Formula & Symmetry & Method & Result \\
\hline
Cr2C & Pnma & r2SCAN + spin-orbit coupling & magnetocrystalline anisotropy constant 0.083 MJ/m³; magnetocrystalline anisotropy energy 0.0078 meV per magnetic atom \\
orthorhombic Ta$_6$WFe$_5$ & Cmmm & r2SCAN + spin-orbit coupling & magnetocrystalline anisotropy constant 1.03 MJ/m³; magnetocrystalline anisotropy energy 0.23 meV per magnetic atom; μ₀H_a 8.9 T \\
orthorhombic Mn$_3$GeC & Cmcm & r2SCAN + spin-orbit coupling & magnetocrystalline anisotropy constant 0.055 MJ/m³; magnetocrystalline anisotropy energy 0.0067 meV per magnetic atom \\
rhombohedral Nb$_2$Mn$_3$Ge & R-3m & r2SCAN + spin-orbit coupling & magnetocrystalline anisotropy constant 0.35 MJ/m³; magnetocrystalline anisotropy energy 0.065 meV per magnetic atom \\
rhombohedral MnPt$_3$Se$_8$ & R-3m & r2SCAN + spin-orbit coupling & magnetocrystalline anisotropy constant 0.0099 MJ/m³; magnetocrystalline anisotropy energy 0.017 meV per magnetic atom \\
monoclinic CoNi$_5$ & C2/m & r2SCAN + spin-orbit coupling & magnetocrystalline anisotropy constant 1.03 MJ/m³; magnetocrystalline anisotropy energy 0.068 meV per magnetic atom; μ₀H_a 2.6 T; magnetic hardness parameter 1.14; upper bound on (BH)_max 197 kJ/m³ \\
trigonal CsGdW$_2$O$_8$ & P-3m1 & r2SCAN + spin-orbit coupling & magnetocrystalline anisotropy constant -0.16 MJ/m³; magnetocrystalline anisotropy energy -0.26 meV per magnetic atom \\
hexagonal Mo$_2$Mn$_3$Ni & P6$_3$/mmc & r2SCAN + spin-orbit coupling & magnetocrystalline anisotropy constant 0.53 MJ/m³; magnetocrystalline anisotropy energy 0.088 meV per magnetic atom \\
orthorhombic CoGa$_3$ & Cmcm & r2SCAN + spin-orbit coupling & magnetocrystalline anisotropy constant 0.0037 MJ/m³; magnetocrystalline anisotropy energy 0.0013 meV per magnetic atom \\
orthorhombic iron vanadate & Pnc2 & r2SCAN + spin-orbit coupling & magnetocrystalline anisotropy constant 0.16 MJ/m³; magnetocrystalline anisotropy energy 0.061 meV per magnetic atom \\
orthorhombic CoPdPt & Cmcm & r2SCAN + spin-orbit coupling & magnetocrystalline anisotropy constant 3.83 MJ/m³; magnetocrystalline anisotropy energy 1.0 meV per magnetic atom; μ₀H_a 12 T; magnetic hardness parameter 2.77; upper bound on (BH)_max 125 kJ/m³ \\
orthorhombic CrFeB$_2$ & Pmc2$_1$ & r2SCAN + spin-orbit coupling & magnetocrystalline anisotropy constant 0.20 MJ/m³; magnetocrystalline anisotropy energy 0.021 meV per magnetic atom; μ₀H_a 0.41 T; magnetic hardness parameter 0.40; upper bound on (BH)_max 273 kJ/m³ \\
Ba3CaOs2O9 & P-3m1 & r2SCAN + spin-orbit coupling & magnetocrystalline anisotropy constant 3.16 MJ/m³; magnetocrystalline anisotropy energy 2.1 meV per magnetic atom \\
orthorhombic V$_2$NiPt$_8$ & Immm & r2SCAN + spin-orbit coupling & magnetocrystalline anisotropy constant 0.40 MJ/m³; magnetocrystalline anisotropy energy 0.41 meV per magnetic atom \\
tetragonal FeIr$_5$ & P4/mmm & r2SCAN + spin-orbit coupling & magnetocrystalline anisotropy constant 0.094 MJ/m³; magnetocrystalline anisotropy energy 0.049 meV per magnetic atom \\
MnNi2Pt & I-4m2 & r2SCAN + spin-orbit coupling & magnetocrystalline anisotropy constant 0.17 MJ/m³; magnetocrystalline anisotropy energy 0.026 meV per magnetic atom \\